Computed values

Crystal; Symmetry; System; Functional; γ_surf [J m-2]
Zn4S3Se; P3m1; (11-20) surface, 7.6 Å film; LDA; 0.54
tetragonal Cs2PdI6; I4/mmm; (100)-oriented surface, film thickness 4.4 Å; r²SCAN; 0.14
trigonal MnFe2; P-3m1; (0001)-oriented surface, film thickness 4.9 Å; SevenNet-l3i5 (machine-learned potential); 1.82
tetragonal CoSb2O6; P42/mnm; (100)-oriented surface, film thickness 9.3 Å; SevenNet-l3i5 (machine-learned potential); 1.03